{"formula": "CuBiSCl2", "sg": "Cmcm", "case": "neutral Bi interstitial, 30-atom cell, from the pure elements", "xc": "DFT-LDA", "formation energy E_f [eV]": 3.9}
{"formula": "TaNbVN3", "sg": "Amm2, no. 38", "case": "neutral vanadium antisite on the Ta site, 30-atom cell, from the pure elements", "xc": "GGA-PBE", "formation energy E_f [eV]": 0.0}
{"formula": "VTaO4", "sg": "Cmmm, no. 65", "case": "neutral Ta monovacancy, 24-atom cell, from the pure elements", "xc": "GGA-PBE", "formation energy E_f [eV]": 4.4}
{"formula": "FePt2Ni", "sg": "P4/mmm", "case": "neutral Pt vacancy, 32-atom cell, from the pure elements", "xc": "PET-OMat-S (machine-learned potential)", "formation energy E_f [eV]": 1.9}
{"formula": "SnPtSSe3", "sg": "P3m1, no. 156", "case": "neutral Sn antisite on the S site, 24-atom cell, from the pure elements", "xc": "SevenNet-l3i5 (machine-learned potential)", "remark": "doubtful: it includes the strain energy of another functional's geometry", "formation energy E_f [eV]": 1.3}
{"formula": "VTaC2", "sg": "R-3m, no. 166", "case": "neutral vanadium monovacancy, 28-atom cell, from the pure elements", "xc": "r²SCAN+rVV10", "remark": "doubtful: it includes the strain energy of another functional's geometry", "formation energy E_f [eV]": 4.6}
{"formula": "Ga3Al2As4Sb", "sg": "Cm, no. 8", "case": "neutral Al monovacancy (next to 4 As), 30-atom cell, from the pure elements", "xc": "GGA-PBEsol", "formation energy E_f [eV]": 3.3}
{"formula": "LiAg3", "sg": "P63/mmc, no. 194", "case": "neutral Li interstitial, under +3% of biaxial strain in the (0001) plane, 24-atom cell, Ag-rich", "xc": "r²SCAN", "remark": "doubtful: it includes the strain energy of another functional's geometry", "formation energy E_f [eV]": 1.6}
{"formula": "Ti4PdPt3Ge4", "sg": "P-43m, no. 215", "case": "neutral Pt monovacancy, 24-atom cell, from the pure elements", "xc": "vdW-DF-C09", "remark": "doubtful: it includes the strain energy of another functional's geometry", "formation energy E_f [eV]": 3.1}
{"formula": "Li4Au2SiSn", "sg": "R3m", "case": "neutral Sn vacancy, 32-atom cell, from the pure elements", "xc": "GGA-PBEsol", "formation energy E_f [eV]": 1.3}
{"formula": "CsCl-type BeCo", "case": "neutral Co antisite on the Be site, 32-atom cell, Co-rich", "xc": "GGA-PBE", "formation energy E_f [eV]": 0.6}
{"formula": "HfZrC2", "sg": "R-3m, no. 166", "case": "neutral C monovacancy, 28-atom cell, from the pure elements", "xc": "PET-OMat-S (machine-learned potential)", "formation energy E_f [eV]": 1.2}
{"formula": "L12 Cu3Au", "case": "neutral Au monovacancy, 32-atom cell, Cu-rich", "xc": "r²SCAN", "formation energy E_f [eV]": 1.5}
{"formula": "Al6N5P", "sg": "P3m1", "case": "neutral N vacancy (site 2 of 5), 36-atom cell, from the pure elements", "xc": "GGA-PBEsol", "formation energy E_f [eV]": 5.8}
{"formula": "MoSTe", "sg": "P3m1, no. 156", "case": "neutral Mo antisite on the Te site (site 2 of 4), 36-atom cell, from the pure elements", "xc": "PET-OMat-S (machine-learned potential)", "remark": "doubtful: it includes the strain energy of another functional's geometry", "formation energy E_f [eV]": 3.4}
{"formula": "HfO2", "sg": "Pbca, no. 61", "case": "neutral Hf monovacancy, 24-atom cell, O-rich", "xc": "SevenNet-0 (machine-learned potential)", "formation energy E_f [eV]": 4.8}